Calculated properties

HSE06 gives vanadium at an interstitial site in Si (charge 0, spin 5/2, about Td symmetry, nucleus: Si with 4 Si at 2.35 to 2.36 Å, 4.51 Å from the atom with the most spin, mean of 12 alike) (remark: the ground state is unsure; the isotropic part lacks core polarization) a principal ²⁹Si hyperfine value (smallest in size) of -4.09 MHz, a principal ²⁹Si hyperfine value (middle in size) of -4.09 MHz and a principal ²⁹Si hyperfine value (largest in size) of -4.31 MHz.